First-principles data

* ZrHf2O6 (P-3m1, #164), with the lattice vectors of Hf2TiO6: r2SCAN hole mass (harmonic mean over directions) 0.700 m_e